DFT results

rev-vdW-DF2 gives Al(CH3CH(CH2)CH3)(N(CH3)2) adsorbed on Al-terminated D023-ZrAl3(110) a carbon–nitrogen bond length in the adsorbate of 1.48 angstrom.